- 4H-SiC, (C_{Si} + F_{C}) complex, 4H polytype, charge -3, on the Si site with 4 C at 1.89 to 1.90 Å, atom: F with 1 C at 1.42 Å, part of the defect: HSE06 ΔSCF on r²SCAN geometries (remark: such values missed their lab check, which had only other elements) F 1s core-level binding energy shift relative to substitutional F on the C site in charge state +1 -4.19 eV
- pristine anatase TiO2(101), F atom (bonded to C; one of 2 alike) of intact adsorbed CHF3, coverage 0.86 per nm²: r²SCAN ΔSCF on r²SCAN+rVV10 geometries (remark: not checked against measurements) F 1s BE shift (reference: F attached to C in CHF3 vapor) -0.85 eV, F 1s BE shift, initial-state part (reference: F bonded to C in gas-phase CHF3) 0.36 eV, final-state contribution to the F 1s core-level shift relative to F bonded to C in gas-phase CHF3 -1.21 eV
- bare m-HfO2(-111) surface, F atom (bonded to Xe) of intact adsorbed XeF2, coverage 0.76 per nm²: HSE06 ΔSCF on r²SCAN+rVV10 geometries (remark: not checked against measurements; at best metastable, as a reacted form is lower; less sure, as electrons probably drifted into a level that the hole pulls down) F 1s BE shift (reference: F attached to Xe in XeF2 vapor) -0.44 eV
- (101)-oriented α-cristobalite SiO2 with surface concentrations of 2.4 × 10¹⁴ OSi(CH3)3/cm² and 2.4 × 10¹⁴ OH/cm², F atom (in C4F6; bonded to C; F-C 1.38 Å; one of 3 alike) of reacted hexafluorobutadiene (turned into C5H3F6 (with CH3 from the slab, on Si)), coverage 0.61 per nm²: PBEsol ΔSCF on r²SCAN+rVV10 geometries (remark: not checked against measurements; one of several forms of this termination; other products may be lower) core-level F 1s binding-energy shift relative to F bonded to C in gaseous C4F6, a mean over 6 such atoms -2.78 eV
- bare TiSi2 (001) substrate (C54 phase), F atom (bonded to Ti of the surface) of reacted CF (split into C (on Si and Ti) and F (on Ti)), coverage 0.64 per nm²: r²SCAN ΔSCF on r²SCAN+rVV10 geometries (remark: not checked against measurements; the thin slab distorts; the surface is metastable, as it has a lower form; other products may be lower) F 1s BE shift (after adding the work function of the surface without adsorbates, reference: F attached to H in HF vapor) -6.81 eV, F 1s BE shift, initial-state part (adsorbate-free surface WF added, reference: F bonded to H in gas-phase HF) -1.52 eV, electronic relaxation part of the work-function-corrected fluorine 1s XPS shift vs. F attached to H in HF vapour (Φ of the adsorbate-free surface added) -5.29 eV
- bare GaN(10-10) surface, F atom (in C5HF6O2; bonded to C; F-C 1.34 Å; one of 3 alike) of reacted hexafluoroacetylacetone (enol) (split into C5HF6O2 (on Ga and N) and H (on N)), coverage 1.01 per nm²: PBEsol ΔSCF on r²SCAN+rVV10 geometries (remark: not checked against measurements; other products may be lower) core-level F 1s binding-energy shift (relative to F bonded to C in gaseous Hhfac, F-C 1.35 Å) -1.94 eV
- bare (10-10) face of beta-Si3N4, F atom (bonded to Si of the surface; one of 2 alike) of reacted WF6 (split into F4W (on N) and 2 × F (on Si)), coverage 0.76 per nm²: PBEsol ΔSCF on r²SCAN+rVV10 geometries (remark: not checked against measurements; other products may be lower) F 1s BE shift (reference: F attached to W in WF6 vapor) -1.31 eV